DFT results

According to DFT (r2SCAN), zinc(II) selenide (ZnSe) has a Raman efficiency dS/dΩ of the most intense line of 13 ×10⁻⁹ per cm per sr and a Raman scattering efficiency dS/dΩ summed over all modes of 13 ×10⁻⁹ per cm per sr.
According to DFT (r2SCAN), cubic zinc(II) oxide (ZnO) [F4̄3m] has a Raman efficiency dS/dΩ of the most intense line of 6.2 ×10⁻⁹ per cm per sr and a Raman scattering efficiency dS/dΩ summed over all modes of 6.2 ×10⁻⁹ per cm per sr.